Computed values

At the GGA-PBEsol level, Hf2ZrTiO8 (Pm, monoclinic) (+1.6% uniaxial deformation along [010]) shows a total energy per atom referenced to zero strain of 1.658 meV per atom and a uniaxial normal stress (compression negative) of 3.234 GPa. According to Stillinger-Weber (force field), zinc blende cadmium(II) telluride (+4.5% [110]/[001] shear strain) has a total energy per atom referenced to zero strain of 3.854 meV per atom and a σ_shear of 0.796 GPa. At the PBE+D3(BJ) level, chalcopyrite zinc germanium diarsenide (-1% (110) biaxial strain) shows a total energy per atom referenced to zero strain of 1.890 meV per atom and an average in-plane normal stress (+ tensile, − compressive) of -1.349 GPa. According to PBE+D3(BJ), InGaSeTe (Cm, monoclinic) (-1.5% (100) biaxial strain) has a total energy per atom referenced to zero strain of 3.593 meV per atom and an average in-plane normal stress (+ tensile, − compressive) of -1.243 GPa. At the rev-vdW-DF2 level, PF5 (pentafluorophosphorane) (P63/mmc, hexagonal) (+2.25% [1-100]/[0001] shear strain) shows a total energy per atom referenced to zero strain of 0.055 meV per atom and a σ_shear of 0.059 GPa. At the PBE+U level, Pb2HfTiO6 (Fm-3m, cubic) (+2.25% (001) biaxial strain) shows a total energy per atom referenced to zero strain of 13.09 meV per atom and an average in-plane normal stress (+ tensile, − compressive) of 6.471 GPa. According to PET-OMat-S (machine-learned potential), a free-standing 2D crystal of IrAsI (biaxial in-plane strain ε = -3%) has a total energy per atom referenced to zero strain of 15.55 meV per atom and a mean in-plane 2D stress (positive = tensile) of -1.833 N/m. According to GGA-PBEsol, corundum-type In2O3 (R-3c) (+1.5% uniaxial strain along [0001]) has a total energy per atom referenced to zero strain of 1.259 meV per atom and a uniaxial normal stress (compression negative) of 2.274 GPa. According to GGA-PBEsol, ZrSn3C4 (P-43m, cubic) (+1.5% [001] uniaxial strain, lateral dimensions fixed) has a total energy per atom referenced to zero strain of 2.130 meV per atom and a uniaxial normal stress (compression negative) of 2.843 GPa. At the r2SCAN+D4 level, t-tellurium (+2% uniaxial deformation along [1-100]) shows a total energy per atom referenced to zero strain of 0.648 meV per atom and a uniaxial normal stress (compression negative) of 0.293 GPa. At the PBE+D4 level, CaCl2 (calcium dichloride) (Fm-3m, cubic) ((001) biaxial strain, ε∥ = +3%, ε⊥ = 0) shows a total energy per atom referenced to zero strain of 14.39 meV per atom and an average in-plane normal stress (+ tensile, − compressive) of 2.864 GPa. According to MACE-MPA-0 (machine-learned potential), Na6O2BrI (P4/mmm, tetragonal) (+0.5% (100) biaxial strain) has a total energy per atom referenced to zero strain of 0.219 meV per atom and an average in-plane normal stress (+ tensile, − compressive) of 0.332 GPa. At the PET-MAD-S 1.6 (machine-learned potential) level, KSrCO3F (P-6m2, hexagonal) (+2% (11-20) biaxial strain) shows a total energy per atom referenced to zero strain of 3.864 meV per atom and an average in-plane normal stress (+ tensile, − compressive) of 1.854 GPa. According to MACE-MPA-0+D3(BJ) (machine-learned potential), GaAlO3 (Cm, monoclinic) (+2% [010] uniaxial strain, lateral dimensions fixed) has a total energy per atom referenced to zero strain of 4.271 meV per atom and a uniaxial normal stress (compression negative) of 6.654 GPa. According to r²SCAN, RuNiGeSi (Pmn21, orthorhombic) (-3% uniaxial deformation along [100]) has a total energy per atom referenced to zero strain of 8.275 meV per atom and a uniaxial normal stress (compression negative) of -6.505 GPa. According to GGA-PBE, In5Al3N4P4 (P3m1, trigonal) ((0001) biaxial strain, ε∥ = +3%, ε⊥ = 0) has a total energy per atom referenced to zero strain of 19.02 meV per atom and an average in-plane normal stress (+ tensile, − compressive) of 5.213 GPa. At the EAM (force field) level, L12-ordered Au3Cu (+0.5% (001) biaxial strain) shows a total energy per atom referenced to zero strain of 0.259 meV per atom and an average in-plane normal stress (+ tensile, − compressive) of 0.520 GPa. At the PET-MAD-S 1.6 (machine-learned potential) level, HfO2 (Pca21) (-2.4% uniaxial strain along [010], other dimensions held) shows a total energy per atom referenced to zero strain of 8.694 meV per atom and a uniaxial normal stress (compression negative) of -10.34 GPa. According to PET-OMat-S (machine-learned potential), ordered Sn0.5Ge0.5 (P-6m2, hexagonal) (+3% (11-20) biaxial strain) has a total energy per atom referenced to zero strain of 15.43 meV per atom and an average in-plane normal stress (+ tensile, − compressive) of 2.658 GPa. At the MACE-MPA-0 (machine-learned potential) level, NdLa (R-3m, rhombohedral) (-1.5% (0001) biaxial strain) shows a total energy per atom referenced to zero strain of 3.554 meV per atom and an average in-plane normal stress (+ tensile, − compressive) of -1.074 GPa. According to SevenNet-l3i5 (machine-learned potential), Al3Ni2 (R-3m, rhombohedral) (+3% (11-20) biaxial strain) has a total energy per atom referenced to zero strain of 12.05 meV per atom and an average in-plane normal stress (+ tensile, − compressive) of 4.511 GPa. At the MACE-MPA-0 (machine-learned potential) level, CoPd2Ni3 (C2, monoclinic) (-2% uniaxial deformation along [001]) shows a total energy per atom referenced to zero strain of 2.560 meV per atom and a uniaxial normal stress (compression negative) of -2.519 GPa. According to MEAM (force field), Fe3CoNi8 (Pmmm, orthorhombic) (-2.4% (001) biaxial strain) has a total energy per atom referenced to zero strain of 12.48 meV per atom and an average in-plane normal stress (+ tensile, − compressive) of -7.675 GPa. At the rev-vdW-DF2 level, PbC2O4 (lead(II) oxalate) (P-1, triclinic) (+0.5% (001) biaxial strain) shows a total energy per atom referenced to zero strain of 0.018 meV per atom and an average in-plane normal stress (+ tensile, − compressive) of 0.265 GPa. At the GGA-PBEsol level, Co4Al3Si (R3) (+1.6% biaxial strain in the (0001) plane) (remark: doubtful) shows a total energy per atom referenced to zero strain of 6.068 meV per atom and an average in-plane normal stress (+ tensile, − compressive) of 5.174 GPa. According to PET-OMat-S (machine-learned potential), Zn2ZrTiO6 (C2/m, monoclinic) (-1% (001) biaxial strain) has a total energy per atom referenced to zero strain of 1.773 meV per atom and an average in-plane normal stress (+ tensile, − compressive) of -2.193 GPa. According to PET-MAD-S 1.6 (machine-learned potential), PdNiAs (P-62m, hexagonal) (+3.6% [11-20] uniaxial strain, lateral dimensions fixed) has a total energy per atom referenced to zero strain of 10.11 meV per atom and a uniaxial normal stress (compression negative) of 6.231 GPa. According to rigid-ion Morse (force field), Mg4SnSiO8 (P3m1, trigonal) (+1% uniaxial deformation along [0001]) has a total energy per atom referenced to zero strain of 0.816 meV per atom and a uniaxial normal stress (compression negative) of 2.246 GPa. According to GGA-PBEsol, InGaAlP3 (P3m1, trigonal) (+2% (0001) biaxial strain) has a total energy per atom referenced to zero strain of 8.752 meV per atom and an average in-plane normal stress (+ tensile, − compressive) of 3.107 GPa. According to GGA-PBEsol, orthorhombic magnesium germanium nitride (-1.5% uniaxial deformation along [001]) has a total energy per atom referenced to zero strain of 1.924 meV per atom and a uniaxial normal stress (compression negative) of -3.410 GPa. At the PET-MAD-S 1.6 (machine-learned potential) level, Sr2TiNbO6 (P4/mmm) (+1.2% uniaxial strain along [001]) shows a total energy per atom referenced to zero strain of 1.526 meV per atom and a uniaxial normal stress (compression negative) of 3.232 GPa. According to SevenNet-0 (machine-learned potential), TiTaO4 (Cmmm, orthorhombic) (-0.5% (100) biaxial strain) has a total energy per atom referenced to zero strain of 0.778 meV per atom and an average in-plane normal stress (+ tensile, − compressive) of -2.191 GPa.